Calculated properties

Cr₂F₃Cl₃, sheet, +2.4% uniaxial strain in its plane, at right angles to a shortest lattice vector; HSE03 (remark: doubtful); CBM depth below vacuum: 4.33 eV